Crystal  Case  Method  Remark  Surface segregation energy from a substitutional site in bulk Al, solute at its most stable site on either fracture surface (negative if bound) [eV]
Zr-doped Al Σ5 (310)[001] symmetric tilt grain boundary (fcc)  one segregated atom for every 1.01 nm² of boundary  r2SCAN  not checked against measurements; may depend on the cell's size  0.16